Simulation summary

| Crystal | Symmetry | Functional | Result |
|---|---|---|---|
| ScGaO3 | P63cm | HSE06 | theoretical minimum vertical gap between the valence and conduction bands 5.11 eV |
| hafnon (hafnium silicate) | - | r²SCAN+U | theoretical minimum vertical gap between the valence and conduction bands 6.36 eV |
| Al4BaSe7 | #7 | r2SCAN | theoretical minimum vertical gap between the valence and conduction bands 2.98 eV |
| cesium perbromate (CsBrO4) | #141 | HSE06 | theoretical minimum vertical gap between the valence and conduction bands 5.60 eV |
| SnRb2O2 | #2 | r²SCAN+rVV10 | theoretical minimum vertical gap between the valence and conduction bands 1.73 eV |
| calcium chromate (CaCrO4) | #141 | HSE06 | theoretical minimum vertical gap between the valence and conduction bands 3.70 eV |
| Mo2InCuO8 | #15 | HSE06 | theoretical minimum vertical gap between the valence and conduction bands 1.30 eV; theoretical fundamental gap including spin–orbit effects 1.18 eV |
| Sr2Mn2O5 | Pbam | r²SCAN+U | theoretical minimum vertical gap between the valence and conduction bands 1.97 eV; theoretical fundamental gap including spin–orbit effects 1.97 eV |
| HfSr6Se8 | #225 | r²SCAN+rVV10 | theoretical minimum vertical gap between the valence and conduction bands 2.47 eV |
| Bi2Sn2Te5 | P-3m1 | HSE06 | theoretical minimum vertical gap between the valence and conduction bands 0.70 eV |
| sodium cyanate (NaOCN) | #160 | HSE06 | theoretical minimum vertical gap between the valence and conduction bands 6.14 eV |
| ternary skutterudite Ge3Ir2S3 | R-3 | HSE06 | theoretical minimum vertical gap between the valence and conduction bands 1.87 eV |